First-principles data

Compound; Symmetry; Theory; Volume [A^3/atom]
NbTaW7; Fmm2, no. 42; PBEsol; 16.0